First-principles data

SiO2(101) (α-cristobalite, 4.9 single silanols/nm²), band of the Hf-O stretch of OH bonded to Hf (mixed with the bend of OH bonded to Hf; the higher in wavenumber of 2 such; one mode per cell) at the reacting site before the step Hf-O-H* + ZrCl4 → Hf-O-ZrCl3* + HCl (earlier: HfCl4 binds at O-H and loses Cl as HCl, then H2O replaces the grafted group's Cl with OH, releasing HCl (three times)), cell area 1.6 nm² by PBEsol (remark: not checked against measurements; less sure, as it couples to atoms that were held) -> IIR per cell (E ⊥ surface) 0.9 km/mol